DFT results

HSE06 hybrid DFT gives rhombohedral Ba1 Bi1 I1 Mg1 (space group R$\bar{3}$m) a computed band gap of 1.73 eV.